Calculated properties

Crystal	Symmetry	System	Theory	Remark	Result
ScBN<sub>2</sub>	P3m1, no. 156	-	DFT-PBE	doubtful: the cell is unstable against strain in DFT	elastic modulus C<sub>11</sub> -15630 GPa; elastic modulus C<sub>12</sub> 15920 GPa; elastic modulus C<sub>13</sub> 140.0 GPa; elastic modulus C<sub>33</sub> 392.6 GPa; elastic modulus C<sub>44</sub> -1543 GPa
B2 TaRu	-	-	DFT-PBEsol	doubtful: the cell is unstable against strain in DFT	elastic modulus C<sub>11</sub> 141.8 GPa; elastic modulus C<sub>12</sub> 340.8 GPa; elastic modulus C<sub>44</sub> 91.40 GPa
SrMgF4	R-3m	-	PET-MAD-S 1.6 (machine-learned potential)	-	elastic modulus C<sub>11</sub> 90.77 GPa; elastic modulus C<sub>12</sub> 94.51 GPa; elastic modulus C<sub>13</sub> 70.21 GPa; elastic modulus C<sub>33</sub> 151.2 GPa; elastic modulus C<sub>44</sub> 57.30 GPa
AlSi<sub>2</sub>TaO<sub>8</sub>	I-4m2, no. 119	-	DFT (LDA)	doubtful: the cell is unstable against strain in DFT	elastic modulus C<sub>11</sub> 232.9 GPa; elastic modulus C<sub>12</sub> 350.9 GPa; elastic modulus C<sub>13</sub> 174.2 GPa; elastic modulus C<sub>33</sub> 486.3 GPa; elastic modulus C<sub>44</sub> 83.55 GPa
AuAgSn<sub>2</sub>In<sub>2</sub> intermetallic	P-6m2, no. 187	-	PET-OMat-S (machine-learned potential)	-	elastic modulus C<sub>11</sub> 68.34 GPa; elastic modulus C<sub>12</sub> 70.92 GPa; elastic modulus C<sub>13</sub> 35.37 GPa; elastic modulus C<sub>33</sub> 77.11 GPa; elastic modulus C<sub>44</sub> 4.89 GPa
ZnIn5	R32	-	MACE-MPA-0 (machine-learned potential)	-	elastic modulus C<sub>11</sub> 39.67 GPa; elastic modulus C<sub>12</sub> 40.50 GPa; elastic modulus C<sub>13</sub> 31.31 GPa; elastic modulus C<sub>33</sub> 43.18 GPa; elastic modulus C<sub>44</sub> -3.54 GPa
CoPt intermetallic	Pm-3m, no. 221	on the lattice of CoFe	DFT-PBEsol	doubtful	elastic modulus C<sub>11</sub> 302.2 GPa
Sr<sub>2</sub>CrTiO<sub>6</sub> (strontium chromium titanium oxide)	Fm-3m, no. 225	-	SevenNet-0 (machine-learned potential)	-	elastic modulus C<sub>11</sub> -373.3 GPa; elastic modulus C<sub>12</sub> 397.4 GPa; elastic modulus C<sub>44</sub> 77.44 GPa
NiCu<sub>2</sub>Sn intermetallic	P-6m2, no. 187	-	PET-OMat-S (machine-learned potential)	-	elastic modulus C<sub>11</sub> 96.72 GPa; elastic modulus C<sub>12</sub> 125.5 GPa; elastic modulus C<sub>13</sub> 87.94 GPa; elastic modulus C<sub>33</sub> 144.8 GPa; elastic modulus C<sub>44</sub> 27.43 GPa
Al2NP	P-6m2	-	PBE+D3(BJ)	doubtful: the cell is unstable against strain in DFT	elastic modulus C<sub>11</sub> 156.6 GPa; elastic modulus C<sub>12</sub> 231.0 GPa; elastic modulus C<sub>13</sub> 33.79 GPa; elastic modulus C<sub>33</sub> 59.63 GPa; elastic modulus C<sub>44</sub> 11.88 GPa
Cs2Zn3N2Te	P6/mmm	-	MACE-MPA-0+D3(BJ) (machine-learned potential)	-	elastic modulus C<sub>11</sub> 65.67 GPa; elastic modulus C<sub>12</sub> 55.23 GPa; elastic modulus C<sub>13</sub> 0.88 GPa; elastic modulus C<sub>33</sub> 48.68 GPa; elastic modulus C<sub>44</sub> -6.71 GPa
Zr3TiSe8	I-42m	-	MACE-MPA-0 (machine-learned potential)	-	elastic modulus C<sub>11</sub> 100.7 GPa; elastic modulus C<sub>12</sub> 75.51 GPa; elastic modulus C<sub>13</sub> 44.64 GPa; elastic modulus C<sub>33</sub> 100.3 GPa; elastic modulus C<sub>44</sub> -31.86 GPa
ordered Sn<sub>0.5</sub>Ge<sub>0.5</sub>As	I-42d, no. 122	-	PET-MAD-S 1.6 (machine-learned potential)	doubtful: it relaxed to a cell whose proportions differ from the given one's by over 8%	elastic modulus C<sub>11</sub> 84.44 GPa; elastic modulus C<sub>12</sub> 61.70 GPa; elastic modulus C<sub>13</sub> 32.12 GPa; elastic modulus C<sub>33</sub> 29.05 GPa; elastic modulus C<sub>44</sub> 12.35 GPa
ZnSnO2	P4mm	-	MACE-MPA-0+D3(BJ) (machine-learned potential)	-	elastic modulus C<sub>11</sub> 101.2 GPa; elastic modulus C<sub>12</sub> 63.90 GPa; elastic modulus C<sub>13</sub> 6.48 GPa; elastic modulus C<sub>33</sub> 17.65 GPa; elastic modulus C<sub>44</sub> -1.99 GPa
B2 TiRh	-	-	DFT-PBE	doubtful: the cell is unstable against strain in DFT	elastic modulus C<sub>11</sub> 146.9 GPa; elastic modulus C<sub>12</sub> 207.1 GPa; elastic modulus C<sub>44</sub> 59.43 GPa
Cs<sub>2</sub>CuScI<sub>6</sub> (cesium copper scandium iodide)	Fm-3m, no. 225	-	PET-MAD-S 1.6 (machine-learned potential)	doubtful: the cell is unstable against strain in DFT	elastic modulus C<sub>11</sub> 20.32 GPa; elastic modulus C<sub>12</sub> 23.90 GPa; elastic modulus C<sub>44</sub> 13.91 GPa